First-principles data

1. amorphous HfO2 with 6.7 OH per nm², reaction HfCp(NMe2)3 → HfCp(NMe2)3* (between the inhibitors; HfCp(NMe2)3 = (cyclopentadienyl)tris(dimethylamido)hafnium) at a full inhibitor layer of 1,3-dimethylimidazol-2-ylidene (bound by IMe + H* → C5H9N2*; 0.8 per nm²), 1.19 nm² cell: ωB97M-V//r²SCAN+rVV10 (remark: not checked against measurements; one patch of a glass that a learned potential made; the top may be a constrained point on the way into the layer) transition-state energy relative to the separated reactants -1.06 eV, surface reaction barrier starting from the adsorbed state 0.37 eV
2. •Si≡O3 defect near the interface of SiO$_{2}$ on Si-strained Si$_{0.75}$Ge$_{0.25}$(001), 3.6 Å into the amorphous SiO2 from interface 2, total charge 0, reaction: Si-Cl + H2O → Si-OH + HCl: HISS (remark: one path at one site in one model; not checked against measurements) relative energy of the transition structure (zero: neutral passivated defect alone + gaseous H$_{2}$O) 1.22 eV, final-state energy relative to the isolated neutral passivated site and gas-phase H$_{2}$O -0.23 eV
3. zinc-blende Si$_{0.5}$Ge$_{0.5}$, Mn replacing Si, chemically ordered alloy, total spin moment of 4 μ_B in the -1 charge state and 5 μ_B in the -2 charge state: DD-r²SCAN + one-dimensional multiphonon theory with HSE06 coupling (remark: other routes probably dominate; such values missed their lab check badly, and real capture can be far faster) direct multiphonon-emission cross section for conduction-band electron capture at room temperature, q = -1 3.7e-21 cm²
4. formation of Mo(NH)(OH)* and Cl* from Mo(NH)(OH)Cl* on the Mo/N-terminated β-Mo$_{2}$N(001) slab: harmonic transition-state theory on rev-vdW-DF2 (remark: this method missed its lab check on barriers) lg(k$_{fwd}$/s⁻¹) at 200 °C 11.6, lg(k$_{fwd}$/s⁻¹) at 300 °C 11.8, lg(k$_{fwd}$/s⁻¹) at 400 °C 11.9, log10 of the backward rate constant in site⁻¹ s⁻¹ at 300 °C and unit coverages 9.2
5. amorphous In-Ga-Zn oxide (In:Ga:Zn = 2:1:2), O atom (bonded to 3 In and 1 Zn; 3.33 Å from the defect) at an O vacancy holding two H (charge 0; as two H on metals; the missing O was bonded to 2 In, 1 Ga and 1 Zn; nearest metals Zn at 1.9 Å, In at 2.2 Å, Ga at 2.3 Å, In at 2.6 Å and Zn at 3.1 Å): r²SCAN (remark: such values missed their lab check; a learned potential made the glass; includes a lasting rearrangement of the glass; the sign means little, as η is near 1) ¹⁷O QCC (C_Q) -1.93 MHz, EFG asymmetry parameter η 0.97
6. V_O near the interfaces of a HfO$_{2}$/SiO$_{2}$ bilayer on Si(001), 0.7 Å into the amorphous SiO2 from interface 1, the upper (001) face of Si against SiO2, total charge 0, reaction: Si-Si + HF → Si-F + H-Si: HSE06 (remark: one path at one site in one model; an end point may not be fully relaxed; the path dips below its start; the reactants have a lower arrangement; not checked against measurements) ΔE‡ (forward) 1.16 eV, energy of the final state relative to the initial state -1.67 eV
7. monoclinic indium gallium zinc oxide InGaZnO$_{4}$ (P2/m, no. 10), Se replacing O, cation-ordered structure, O site coordinated by 1 Ga + 3 In, average distance 2.15 Å, total magnetic moment 0 μB for q = +6 and 1 μB for q = +5, metastable configuration for q = +6: HSE06 (remark: it has rearranged away from the named sites; the same atoms are lower as another defect; a lower electronic state was found; one charge is never the lowest (negative U); an unsure charge correction; such values missed their lab check) lattice relaxation energy in charge state +6, starting from the relaxed structure of charge state +5 2.54 eV
8. the reaction hfac* → CF3C(O)CC(CF3)O* + H* on Rh(211), hfac: hexafluoroacetylacetonate: harmonic transition-state theory on RPBE//rev-vdW-DF2 lg(k$_{fwd}$/s⁻¹) at 200 °C 8.5, lg(k$_{fwd}$/s⁻¹) at 300 °C 9.4, lg(k$_{fwd}$/s⁻¹) at 400 °C 10.0, log10 of the backward rate constant in site⁻¹ s⁻¹ at 300 °C and unit coverages 13.1
9. diamond cubic Si (Fd-3m), Fe on Si's site, charge +1, spin 3/2, about Cs symmetry, nucleus: Fe with 4 Si at 2.36 to 2.43 Å, part of the defect and with the most spin: HSE06 (remark: not fully relaxed; may be spin-contaminated; not a gapped ground state in this method; sensitive to the k-mesh) N↑ − N↓ in the atom's Voronoi cell 3.074 electrons, net s-electron spin within the atom's projector augmented-wave sphere 0.031 electrons, l = 1 component of the spin population in the atom's PAW sphere -0.004 electrons, d-projected spin magnetization within the atom's PAW sphere 2.929 electrons
10. O interstitial in amorphous In-Zn-O (In:Zn = 1:3), charge -2, as an oxide ion, with O bonded to Zn at 1.89 Å, In at 2.11 Å, In at 2.13 Å, Zn at 2.14 Å: r²SCAN (remark: a learned potential made the glass) highest harmonic frequency from a partial Hessian of the defect atoms only 552 cm^-1, AIM charge q(O) of that atom -1.29 e
11. rhombohedral Sb$_{2}$Te$_{3}$, Mg replacing Sb: r²SCAN+rVV10 shortest Mg–Te bond length, q = -1 2.93 Å, Mg dopant offset from the lattice site at q = -1 0.07 Å
12. surface-bound SiI$_{4}$ on silicon-terminated CoSi$_{2}$(111): detailed balance with unit sticking on optB88-vdW//rev-vdW-DF2 (remark: the same calculation in rev-vdW-DF2 missed its lab check on binding energies) log10 of the thermal desorption rate constant k$_{des}$ in s⁻¹ at 200 °C 8.6, log10 of the thermal desorption rate constant k$_{des}$ in s⁻¹ at 300 °C 10.0, log10 of the thermal desorption rate constant k$_{des}$ in s⁻¹ at 400 °C 11.0
13. Y/Ta co-substituted Pca2₁ ZrO$_{2}$ (Y on 6.25% of cation sites, Ta on 6.25% of cation sites), σ = 0, Zr$_{28}$Y$_{2}$Ta$_{2}$O$_{64}$ SQS (one configuration), monodomain, direction 1 = longest axis, direction 3 = +P defined from the fluorite structure: LDA (remark: not checked against measurements) piezoelectric coefficient d$_{33}$ -3.6 pm/V, piezoelectric coefficient d$_{31}$ -0.8 pm/V, piezoelectric coefficient d$_{32}$ -2.7 pm/V, piezoelectric coefficient d$_{15}$ -1.8 pm/V, piezoelectric coefficient d$_{24}$ 9.4 pm/V, effective piezoelectric coefficient d33,f of a clamped film along c -4.91 pm/V
14. CrB-type VB (Cmcm), (101) top surface, current along [10-1], single crystal with fully diffuse surfaces: r²SCAN + a Boltzmann size-effect model (remark: not checked against measurements; its bulk resistivity comes from a calculation that missed its lab check) 295 K resistivity of a square nanowire, 5 nm × 5 nm cross-section 40.4 μΩ cm, 295 K resistivity of a square nanowire, 10 nm × 10 nm cross-section 25.8 μΩ cm, 295 K resistivity of a square nanowire, 20 nm × 20 nm cross-section 18.3 μΩ cm
15. H-adsorbed InP(110) (θ = 16.3 H/nm², initially adsorbate-free surface), reaction 1/2 H2(g) → H(surface), surface area of 1.47 nm² per cell: (RPA+rSE)@PBEsol//r²SCAN+rVV10 (remark: r2SCAN+rVV10 missed its lab check on metals; a rebuilt layer, which a real surface needn't reach) coverage-averaged reaction energy, 0 → this coverage 0.06 eV
16. alpha-quartz SiO$_{2}$, pair made of a vacant O site and B replacing Si, charge 0, spin 1/2, about C1 symmetry, nucleus: O with 2 Si at 1.61 to 1.62 Å, 1.62 Å from the atom with the most spin, the higher in isotropic coupling's size of 2 such: HSE06 isotropic part of the ¹⁷O hyperfine tensor -91.6 MHz, ¹⁷O dipolar hyperfine coupling T (A∥ = a$_{iso}$ + 2T) -8.05 MHz, ¹⁷O quadrupole coupling constant -5.48 MHz, EFG asymmetry parameter η 0.13, N↑ − N↓ in the atom's Voronoi cell 0.057 electrons, net s-electron spin within the atom's projector augmented-wave sphere 0.010 electrons
17. gas-phase dissociation InEtCl2⁺ → InCl2 + C2H5⁺: ωB97M-V//ωB97X-D3(BJ) (remark: not checked against measurements) energy of dissociation at 0 K 1.19 eV
18. clean α-Al$_{2}$O$_{3}$(0001), C atom (bonded to H and 2 C, and to Al of the surface) of intact adsorbed pyrrole, surface concentration Γ = 0.73 nm⁻²: r²SCAN on r²SCAN+rVV10 geometries C Bader charge (ground state) -0.26 e, Bader charge of C with the core hole (hole charge included) -1.36 e, core-hole-induced increase in the adsorbate's Bader electron count (overestimates CT) 0.12
19. cleavage of the SbCl$_{2}$–SH bond in gas-phase SbCl$_{2}$(SH): r²SCAN-D4//ωB97X-D3(BJ) (remark: not checked against measurements) bond strength (BDE, 0 K) 2.54 eV
20. rutile-type TiO$_{2}$, (110) film strained 25% of the way to the lattice of RhO2, space group Ima2, the ideal rutile cell's axes a ≤ b: GGA-PBEsol (remark: the same calculation in PBEsol on the r2SCAN+rVV10 structure missed its lab check; its symmetry isn't settled) ion-clamped dielectric constant in the a direction 7.38, high-frequency dielectric constant along b 7.38, ε^∞_cc 8.80
21. gaseous Mo(CH2CHCH2)Cp(CO)2, 10 Pa diluted in 100 Pa N$_{2}$: unimolecular rate theory on CCSD(T)//PBE0-D3(BJ) (remark: the same calculation in ωB97M-V missed its lab check on main-group rates; a ground state's spin is unsure) log10 of the upper limit to the total single-step unimolecular decomposition rate in s⁻¹ at 100 °C -9.3, log10 of the upper limit to the total single-step unimolecular decomposition rate in s⁻¹ at 200 °C -3.4, log10 of the upper limit to the total single-step unimolecular decomposition rate in s⁻¹ at 300 °C 0.4, log10 of the upper limit to the total single-step unimolecular decomposition rate in s⁻¹ at 400 °C 3.1, T(k$_{tot}$,upper = 0.01 s⁻¹) for one-step unimolecular decomposition 230 °C
22. cyclo[CCH(O)CHCCHCH](ads) on W(110): rev-vdW-DF2 (remark: this method missed its lab check) formation energy relative to H$_{2}$O(g), CH$_{4}$(g) and H$_{2}$(g) 4.93 eV
23. rutile TiO$_{2}$ with 1 Ti replaced by Mg and 1 oxygen vacancy in a supercell of 16 formula units, most stable of the configurations tested, unstressed, monoclinic Cm, axes as in ideal rutile with a ≤ b: r²SCAN+rVV10 (remark: this method missed its lab check; the cell is polar, so this may be a frozen ferroelectric's response; undoped rutile TiO2 comes out much too soft) ω$_{soft}$ (E ∥ a) 58 cm^-1, soft-mode wavenumber along b 58 cm^-1, wavenumber of the soft transverse optical phonon polarised along c 52 cm^-1, proportion of the ionic dielectric response along a arising from the soft phonon 0.36, relative contribution of the soft mode to the lattice dielectric constant along b 0.36, soft-mode dielectric strength normalised to the sum over all polar phonons (E ∥ c) 0.48
24. O at the coincidence interface of Rh(111) with two sheets of graphene, one solute atom per 0.81 nm², matched at 13:16 surface cells, rotated by 13.9°, graphene strained by -1.6% and -1.6%: RPBE+D4 (remark: not checked against measurements; an idealized interface, with no sites tried inside the graphene) minimum segregation energy over all sites, relative to an interstitial site in bulk Rh (negative if bound) -3.36 eV
25. wurtzite Al0.75Sc0.25N with Zr on 6.25% of the cation sites and compensating vacancies on 2.08% of the cation sites, (0001) film at 0% biaxial strain, one quasi-random Al32Sc12Zr3N48 cell, single domain: r²SCAN (remark: not checked against measurements) piezoelectric constant e$_{33}$ 2.65 C/m2, piezoelectric constant e$_{31}$ -0.64 C/m2, piezoelectric constant e$_{15}$ -0.20 C/m2, piezoelectric modulus e$_{31}$,f of a laterally clamped film -2.13 C/m2
26. Al(CH$_{3}$)$_{3}$F(a) + MoF$_{5}$(a) → Al(CH$_{3}$)$_{2}$F(a) + Mo(CH$_{3}$)F$_{5}$(a) on a Mo(110) surface: harmonic transition-state theory on r²SCAN+rVV10//rev-vdW-DF2 (remark: the same calculation in rev-vdW-DF2 missed its lab check on barriers; the barrier may be far too high, as the path may not begin at the reactant's lowest pose; only an estimate, as no saddle converged; a reactant or product has no intact minimum) log10 of the site-normalized forward rate constant in s⁻¹ at unit coverages, 200 °C -4.7, log10 of the site-normalized forward rate constant in s⁻¹ at unit coverages, 300 °C -1.8, log10 of the site-normalized forward rate constant in s⁻¹ at unit coverages, 400 °C 0.2
27. Ge–Ge oxidation by HOCl(aq) in the GeH$_{2}$(GeH$_{3}$)-GeH$_{3}$ cluster model of Ge, extra explicit H2O: 3, etchant: 1 mol/L, mechanism: one-step oxidation: ωB97M-V/C-PCM//B3LYP-D4 (remark: this method missed its lab check) Gibbs free energy of the reactant complex relative to the separated reactants at 25 °C 41.0 kJ/mol, Gibbs energy of the transition state relative to the separated reactants (2 Ge-O bonds form, Ge-Ge breaks, O-Cl breaks and H transfer, 25 °C) 155.2 kJ/mol, relative Gibbs energy of the post-reaction complex (25 °C, separated reactants as zero) -254.2 kJ/mol
28. tetragonal lanthanum copper silicide LaCu$_{2}$Si$_{2}$ (I4/mmm, no. 139), relaxed using the r2SCAN functional: r²SCAN + Boltzmann transport with a constant mean free path (remark: this method missed its lab check) weak-field ordinary Hall coefficient at 295 K with the magnetic field along the a axis 4.12 ×10⁻¹⁰ m³/C, low-field ordinary Hall coefficient R$_{H}$ at 295 K for B ∥ c 1.90 ×10⁻¹⁰ m³/C, ordinary Hall effect (OHE) coefficient averaged over orientations at 295 K (weak field, negative for electrons) 3.38 ×10⁻¹⁰ m³/C
29. wurtzite-structure GaN with 25% of its cation sites occupied by B, cell relaxed to zero stress, single Ga$_{36}$B$_{12}$N$_{48}$ SQS, lowest-energy polarization inversion path found with no imposed uniformity, 48 f.u.: HSE06 on r²SCAN+rVV10 geometries (remark: not checked against measurements) ferroelectric switching barrier 79.0 meV per formula unit
30. the product complex of the gas-phase ligand exchange BBr3 + AlH(CH3)2 → BHBr2 + Al(CH3)2Br, singlet: ωB97X-D3(BJ) r(B–Br) of the scissile bond 2.10 Å, B-Br Mayer bond order (bond broken by the reaction) 0.83, r(Al–H) of the scissile bond 3.48 Å, Al-H Mayer bond order (bond broken by the reaction) 0.00, B-H internuclear distance for the bond formed in going from reactants to products 1.19 Å, Mayer bond index of the B-H bond that the reaction creates 1.00
31. process VOF$_{2}$(g) + e⁻ → VF$_{2}$(g) + O⁺(g) + 2e⁻: r²SCAN-D4//ωB97X-D3(BJ) (remark: not checked against measurements) E$_{th}$ (thermochemical, 0 K) 19.99 eV
32. amorphous In-Ga-O with In:Ga = 2:1, Ga atom (bonded to 4 O; 3.36 Å from the defect) at an O vacancy (charge +2; the missing O was bonded to 3 In and 1 Ga; nearest metals Ga at 2.1 Å, In at 2.4 Å, In at 2.6 Å, Ga at 3.2 Å and In at 3.3 Å): r²SCAN (remark: such values missed their lab check; a learned potential made the glass) C_Q (e²qQ/h) of ⁷¹Ga 24.9 MHz, EFG asymmetry parameter η 0.12